C10H9BrO3 (P21, no. 4); r2SCAN+rVV10; nearest neighbours (C–H) 1.08 Å; nearest neighbours (C–O) 1.20 Å; nearest neighbours (C–C) 1.38 Å; nearest neighbours (C–Br) 1.90 Å
CaNi3Si2 (C2/m, no. 12); DFT-r2SCAN; interband ε2 (0.5 eV) 95; interband ε2 (0.75 eV) 51; interband ε2 (1 eV) 30; interband ε2 (1.25 eV) 23; interband ε2 (1.5 eV) 22; interband ε2 (2 eV) 13
τ-boride B6Co21Nb2; DFT-r2SCAN; calculated band gap 0.00 eV
Nb2NiGe (P21/m); DFT-r2SCAN; states at the Fermi level per eV per atom of its element (Nb 4d) 0.97; states at the Fermi level per eV per atom of its element (Ni 3d) 0.95; states at the Fermi level per eV per atom of its element (Ge 4s) 0.009; states at the Fermi level per eV per atom of its element (Ge 4p) 0.14
In2K2Te3 (C2/m, no. 12); r2SCAN+rVV10 shifted to the HSE06 gap; refractive index at 589 nm (along a) 2.96; refractive index at 589 nm (along b) 2.96; refractive index at 589 nm (perpendicular to the ab plane) 3.00
EuI3Tl (Cmcm, no. 63); r2SCAN+rVV10 shifted to the HSE06 gap; refractive index at 589 nm (along a) 2.13; refractive index at 589 nm (along b) 2.08; refractive index at 589 nm (along c) 2.07
GeO5PbZr (C2/c, no. 15); r2SCAN + SOC; valence spin splitting 0.00 meV; valence spin splitting coefficient α 0.00 eV Å; conduction spin splitting 0.00 meV; conduction spin splitting coefficient α 0.00 eV Å
SrGaAs (Pnma); r2SCAN+rVV10; mean Bader charge (Sr) 1.41 e; mean Bader charge (Ga) 0.05 e; mean Bader charge (As) -1.46 e